Simulation summary

formula; space group; functional; result
Ru2HfSi; Fm-3m; HSE06+SOC; "undoped carriers of each sign (600 K) 4.3e+16 per cm³; undoped carriers of each sign (900 K) 1.1e+18 per cm³"
Ca3GeN3; R-3; HSE06+SOC; undoped carriers of each sign (900 K) 8e+16 per cm³